Simulation summary

A Ga atom (bonded to 4 O; 2.94 Å from the defect) at an O vacancy with one H 2.4 Å away (charge -1; as H on metal; the missing O was bonded to 2 Ga and 1 Zn; the metals nearest to the vacant site are Ga at 1.5 Å, Zn at 1.7 Å, Ga at 2.1 Å, Ga at 2.6 Å and Ga at 2.9 Å) in amorphous Ga-Zn mixed oxide with a molar Ga-to-Zn ratio of 5:1 was studied in DFT (r2SCAN) (remark: not checked against measurements; a learned potential made the glass; metals trap two of the electrons; without the cell's charged background, about 0.2 eV higher per unit of positive charge; with the core hole its sign may differ), where its Ga 1s binding energy shift in the initial-state approximation, relative to the Ga mean in the pristine film equals -0.07 eV and its initial-state Ga 1s core-level binding energy shift relative to the same atom in the defect-free structure equals -0.05 eV. Within hybrid DFT (HSE06), the H interstitial near the amorphous Al2O3/bixbyite In2O3(001) interface (2.1 Å from interface 1 in a-Al2O3, bonded to 1 O for q = +1 and to 1 Al for q = -1) (remark: one site in one model; one charge is only metastable; this method missed its lab check; includes rebonding) is found to have a total mass-weighted displacement, +1/-1 of 11.1 amu^½ Å. Within hybrid DFT (HSE06), a palladium substitutional on titanium in rutile (titanium dioxide) (charge -2, spin 1, about D2h symmetry, nucleus: O with 3 Ti at 1.95 to 1.96 Å, 4.55 Å from the atom with the most spin, mean of 2 alike) is found to have an isotropic ¹⁷O hyperfine constant A_iso of -0.80 MHz, an electron–nuclear dipolar coupling constant T for ¹⁷O (A∥ = A_iso + 2T) of -0.42 MHz, a ¹⁷O nuclear quadrupole coupling e²Qq/h of 1.49 MHz, an asymmetry parameter η of 0.50 and a Voronoi spin population of the atom of 0.004 electrons. Within DFT (r2SCAN), an In atom (bonded to 5 O at 2.07 to 2.23 Å) in amorphous In-Ga oxide (In:Ga = 2:1) (defect-free, quenched sample 8) (remark: such values missed their lab check, which had only other elements; a learned potential made the glass; the sign means little, as η is near 1) is found to have a ¹¹⁵In nuclear quadrupole coupling constant (C_Q) of 146 MHz and an electric field gradient asymmetry parameter of 0.96. Within a mean-field microkinetic model on RPBE//rev-vdW-DF2 (worse than guessing on published processes), thermal atomic layer deposition of Cu on Cu(111) using [CuCl]3, CH3CH2I and H2, pulsed in that order (doses: 10 Pa for 2 s then 100 Pa for 10 s then 100 Pa for 10 s, with 5 s purges) (remark: this model missed its lab check; growth may be false or begin too cold, as the functionals may put it too far downhill; no growth of Cu) is found to have a net growth per cycle of copper at a deposition temperature of 100 °C of 0.00 atoms/nm² and a net growth per cycle of copper at a deposition temperature of 200 °C of 0.12 atoms/nm². Within rev-vdW-DF2//r2SCAN+rVV10, the reaction Ga(C2H5)3(g) → Ga(C2H5)2* + C2H5* (dissociative adsorption; the two halves go to the two atoms of one dimer) at whichever two nearby dimer atoms give the lowest path (bare Ge and bare Ge) on unpassivated, adsorbate-free Ge(001) surface, 2×1 (2.56 nm² slab cell) (remark: not checked against measurements) is found to have an adsorption energy of the reactant before it reacts (negative values mean binding) of -1.04 eV, an energy of the product relative to the separated reactants of -1.96 eV and a reaction energy ΔE, separated reactants → product, at the most favorable site found of -2.05 eV. Within DFT (r2SCAN), Be on Ga's site next to F on N's site in wurtzite GaN (P63mc) (charge -1) (remark: such values missed their lab check) is found to have an initial-state chemical shift of the N 1s binding energy with respect to the defect-free host, averaged over 2 atoms located 2.0 Å from the center of the defect of -0.93 eV, a defect-induced change in the 1s binding energy of one nitrogen atom 2.3 Å from the center of the defect (initial-state model, relative to the perfect crystal) of -0.68 eV, a defect-induced change in the 1s binding energy of one nitrogen atom 2.9 Å from the center of the defect (initial-state model, relative to the perfect crystal) of -0.41 eV, an initial-state chemical shift of the N 1s binding energy with respect to the defect-free host, averaged over 2 atoms located 3.8 Å from the center of the defect of -0.53 eV and an initial-state chemical shift of the N 1s binding energy with respect to the defect-free host, averaged over 2 atoms located 4.6 Å from the center of the defect of -0.56 eV. an iron adatom on molybdenum (211) was studied in r2SCAN+rVV10 (remark: the slab's magnetism may be an artefact), where its nearest Mo neighbor distance in the transition-state geometry of the most favorable hop equals 2.41 Å, its perpendicular height at the transition state for the most favourable hop, referenced to the clean surface's highest atom equals 1.20 Å, its atoms-in-molecules (AIM) charge at the saddle point of the minimum-barrier hop equals -0.01 e and its abs(m_s) of the adatom from Hirshfeld partitioning, saddle point of the lowest-barrier hop equals 3.16 μ_B.